Al2Mn in P4/mmm, No. 123, in the MnGa2 lattice / PET-OMat-S (machine-learned potential) / Hill shear modulus 65.49 GPa / Young's modulus E in the Hill approximation 160.0 GPa / elastic constant C11 219.6 GPa / elastic constant C12 4.18 GPa / elastic constant C13 39.82 GPa / elastic constant C33 266.5 GPa
CuNi2Co2 in R3m, No. 160 / EAM (force field) / Hill shear modulus 71.83 GPa / Young's modulus E in the Hill approximation 188.1 GPa / elastic constant C11 288.7 GPa / elastic constant C12 117.1 GPa / elastic constant C13 91.28 GPa / elastic constant C33 303.7 GPa
Mn2PbHgTe4 in C2/m, No. 12 / PET-OMat-S (machine-learned potential) / Hill shear modulus 15.65 GPa / Young's modulus E in the Hill approximation 41.44 GPa / ν_H 0.324 / polycrystalline longitudinal sound velocity 2.813 km/s / polycrystalline transverse sound velocity 1.434 km/s / Debye temperature Θ_D from the average sound velocity 157.5 K
Zn3Pb3S2Se4 in Cm, No. 8 / MACE-MPA-0 (machine-learned potential) / Hill shear modulus 5.71 GPa / Young's modulus E in the Hill approximation 16.10 GPa / ν_H 0.409 / polycrystalline longitudinal sound velocity 2.567 km/s / polycrystalline transverse sound velocity 1.007 km/s / Debye temperature Θ_D from the average sound velocity 110.1 K